First-principles data

Calculations on AgAl in R-3m with WC yield a calculated energy gap of 0.00 eV.